Calculated properties

r2SCAN, static, by perturbation theory gives triclinic BiBeHBO4(OH) (P1) a static powder SHG coefficient of 3.36 pm/V and a static SHG d_max (parallel polarizations) of 5.37 pm/V. r2SCAN, static, by perturbation theory predicts that monoclinic Sb(OH)F2 (Cc) has a static powder SHG coefficient of 1.84 pm/V and a static SHG d_max (parallel polarizations) of 2.88 pm/V. r2SCAN, static, by perturbation theory gives monoclinic Y2TiSiO7 (Cm) a static powder SHG coefficient of 2.54 pm/V and a static SHG coefficient d for parallel polarizations in the optimal direction of 3.85 pm/V. r2SCAN, static, by perturbation theory predicts that orthorhombic Cs2LiVO4 (Cmc2_1) has a static powder SHG coefficient of 1.96 pm/V and a static SHG coefficient d for parallel polarizations in the optimal direction of 3.05 pm/V. r2SCAN, static, by perturbation theory gives tetragonal SrSiP2 (I-42d) a static powder SHG coefficient of 22.53 pm/V and a static SHG d_max (parallel polarizations) of 30.78 pm/V. r2SCAN, static, by perturbation theory gives RbAlTiO4 (Pmm2) a static powder SHG coefficient of 1.77 pm/V and a static SHG coefficient d for parallel polarizations in the optimal direction of 2.64 pm/V. r2SCAN, static, by perturbation theory gives Bi(HCO2)3 (R3m) a static powder SHG coefficient of 3.30 pm/V and a static SHG coefficient d for parallel polarizations in the optimal direction of 4.77 pm/V. r2SCAN, static, by perturbation theory gives hexagonal Na3Sr3GaP4 (P6_3mc) a static powder SHG coefficient of 13.41 pm/V and a static SHG d_max (parallel polarizations) of 21.28 pm/V. r2SCAN, static, by perturbation theory gives trigonal RbZnVO4 (P31c) a static powder SHG coefficient of 3.92 pm/V and a static SHG coefficient d for parallel polarizations in the optimal direction of 6.02 pm/V. r2SCAN, static, by perturbation theory predicts that monoclinic PbBeSiO4 (Cc) has a static powder SHG coefficient of 1.93 pm/V and a static SHG d_max (parallel polarizations) of 4.13 pm/V. r2SCAN, static, by perturbation theory predicts that hexagonal RbWPN4 (P6_3) has a static powder SHG coefficient of 7.69 pm/V and a static SHG coefficient d for parallel polarizations in the optimal direction of 12.06 pm/V. r2SCAN, static, by perturbation theory gives triclinic NbWO5(OH) (P1) a static powder SHG coefficient of 21.29 pm/V and a static SHG coefficient d for parallel polarizations in the optimal direction of 34.19 pm/V.